r2SCAN gives LaNi2Zn5 (Immm, orthorhombic) a colour parameter L* of 82, a colour parameter a* of 4, a CIELAB b* of 3 and a C*_ab of 5. r2SCAN predicts that Ca3Mg3Zn2 (P-62m, hexagonal) has a colour parameter L* of 90, a colour parameter a* of 1, a CIELAB b* of 5 and a C*_ab of 5. r2SCAN gives Mg2Ag3 (I4/mmm, tetragonal) a colour parameter L* of 89, a colour parameter a* of 3, a CIELAB b* of 4 and a C*_ab of 5. r2SCAN predicts that La2Au4Zn3Al (P-4m2, tetragonal) has a colour parameter L* of 82, a colour parameter a* of 1, a CIELAB b* of 1 and a C*_ab of 2.